Calculated properties

At the PBEsol level, the MoRu (11-20) surface (P-6m2) (8.2 Å thick) shows a surface energy of 2.94 J/m².

According to PBEsol, the ordered In0.25Al0.75As (100) surface (I4/mmm) (5.4 Å thick) has a surface energy of 0.40 J/m².

At the MACE-MPA-0 (machine-learned potential) level, the PtCu2 (11-20) surface (P-3m1) (6.7 Å thick) shows a surface energy of 1.70 J/m².

At the LDA level, the Heusler MnCo2Si (110) surface (Fm-3m) (5.8 Å thick) shows a surface energy of 2.58 J/m².

According to PET-MAD-S 1.6 (machine-learned potential), the (11-20) surface of InGaNAs (R3m) (3.7 Å film) has a surface energy of 0.56 J/m².

At the r2SCAN level, the (110) surface of TiVGe4 (F222) (6.4 Å film) shows a surface energy of 1.18 J/m².

At the MEAM (force field) level, the Fe2Co3 (001) surface (I4/mmm) (21.2 Å thick) shows a surface energy of 2.74 J/m².

At the PET-MAD-S 1.6 (machine-learned potential) level, the Al2Ru (311) surface (Fm-3m) (12.2 Å thick) shows a surface energy of 1.80 J/m².

According to LDA, the (010) surface of ScNbSi4 (Amm2) (7.3 Å film) (remark: doubtful: it includes the strain energy of another functional's geometry) has a surface energy of 2.05 J/m².

According to WC, the InSb (110) surface (13.7 Å thick) (remark: doubtful: it includes the strain energy of another functional's geometry) has a surface energy of 0.43 J/m².

According to SevenNet-0 (machine-learned potential), the rock-salt YN (110) surface (Fm-3m) (3.5 Å thick) has a surface energy of 1.38 J/m².

According to PBE, the (100) surface of PtNiAl2 (Pmn21) (6.2 Å film) has a surface energy of 1.59 J/m².